DFT results

polar o-phase (Pca21) Hf0.5Zr0.5O2(001) with RuAl(110) top and bottom contacts shorted together, 8 cation planes thick, ordered alloy, CsCl-type RuAl strained to fit the film, abrupt single-domain model, polarization counted from cubic fluorite, with 1/2 O added and 1/2 H added for each outermost cation at its top interface
functional: PBEsol with a finer k-mesh on r²SCAN+rVV10 geometries
remark: not checked against measurements
energy asymmetry between the polar states, E(Pup) − E(P_down): -0.19 J/m^2

MoS2, 6 layers, stacked AbA BcB CaC BcB CaC BcB, stacking listed bottom to top, anions in uppercase
functional: HSE06-D3(BJ) on r²SCAN+rVV10 geometries
remark: not checked against measurements
potential step (top vacuum minus bottom vacuum): -51.0 mV
out-of-plane 2D polarization (positive upward): -0.452 pC/m